crystal	space group	system	functional	remark	result
(OH + H)/Ge(100)-(2×1) (one pair per dimer, all OH on one side of the row)	-	Cl atom (bonded to Mo; one of 2 alike) of intact adsorbed MoO2Cl2, coverage 0.78 per nm²	PBEsol ΔSCF on r2SCAN+rVV10 geometries	not checked against measurements; less sure, as electrons probably drifted into a level that the hole pulls down	Cl 2p3/2 BE shift (reference: Cl attached to Mo in MoO₂Cl₂ vapor) -3.00 eV
layered hexagonal (held flat) ZnO with Be on 8.33% of the cation sites	-	clamped to the wurtzite phase's (0001) plane at -2% biaxial strain, one quasi-random Zn44Be4O48 cell	PBEsol	not checked against measurements	relative energy (wurtzite film = 0) 309.1 meV per formula unit
a parallel bilayer of MgCl2 in AbC CaB stacking	-	sites lettered from the bottom, anions in capitals	r2SCAN+rVV10	not checked against measurements	total energy relative to the AbC AbC-stacked bilayer 45.22 meV per unit cell; vertical distance between the nearest atomic planes of adjacent layers 3.671 Å
(2×2)-O_hcp/Ru(0001) at θ_O = 0.25	-	C atom (in a molecule with no bond to the surface; bonded to 2 H, O and C) of intact adsorbed SiMe3(OEt), coverage 0.99 per nm²	PBEsol ΔSCF on r2SCAN+rVV10 geometries	not checked against measurements	core-level C 1s binding-energy shift (relative to C bonded to 2 H, O and C in gaseous SiMe3(OEt), after adding the adsorbate-free surface's work function) -0.52 eV
Al2O3 on GaN(0001)	-	Al atom (bonded to 4 O at 1.76 to 1.80 Å; 2.5 Å from the defect's centre; 1.6 Å into the amorphous Al2O3 from the interface at the N face (000-1) of GaN) at an N vacancy (charge +1; 0.9 Å into the GaN from the interface at the N face (000-1) of GaN) in a stack	HSE06 ΔSCF	atoms' shifts narrowly missed their lab check; one small model of the interface; the glass has partly ordered; the frozen core made Al's shifts 12% off in test molecules	Al 2p XPS peak shift toward higher binding energy from the average position inside the amorphous Al₂O₃ before the defect is introduced 0.92 eV
Zr(cyclo[C(CH3)CHCCHCH])(MeCp) adsorbed on Al-terminated D023-ZrAl3(110)	-	-	rev-vdW-DF2	an adsorbate's ring lies on the surface, and has nearly left its metal	minimum adsorbate–surface Zr–Al distance 2.84 Å; minimum adsorbate–surface C–Al distance 2.12 Å; largest Zr-C bond length inside the adsorbate 2.54 Å; longest C-C bond length in the adsorbate 1.50 Å
alpha-quartz SiO2	P3221	Al on Si's site next to N on O's site, in its lowest form at each charge	DD-r2SCAN	not checked against measurements	V_rel (q = 0) 14.9 Å^3
anatase TiO₂ co-doped with 1 B and 1 Ta on Ti sites per 16 formula units	-	lowest arrangement found, stress-free, space group P1, the ideal anatase cell's axes a ≤ b	PBEsol	not checked against measurements; includes local shifts around the defects	mean Ti polar displacement along the a axis 0.010 Å; site-averaged Ti polar displacement δ_b 0.007 Å; mean Ti polar displacement along the c axis 0.004 Å